DFT results

Ti2CoAs (P2_1/m) by r²SCAN => K_0 147 GPa
Pd6Sn2Ge (P-62m) by r²SCAN => K_0 151 GPa
SrMgAgAu (R3m) by r²SCAN => K_0 44 GPa
Ba3Cu2Ge4 (C2/m) by r²SCAN => K_0 50 GPa
Ba4Ag3Ga (Pmm2) by r²SCAN => K_0 23 GPa
CaMgSnAs2 (Cmc2_1) by r2SCAN+rVV10 => K_0 44 GPa
Cr2CoNi6 (Fmmm) by r²SCAN => K_0 178 GPa
CaIr3Si7 (R-3c) by r²SCAN => K_0 178 GPa
CuIn5Se8 (F-43m) by r2SCAN+rVV10 => K_0 65 GPa
Fe3Ga2Si3 (P-1) by r²SCAN => K_0 155 GPa
Ba2LaGeS5 (Cmc2_1) by r2SCAN+rVV10 => K_0 43 GPa
NbV6W (Amm2) by r²SCAN => K_0 176 GPa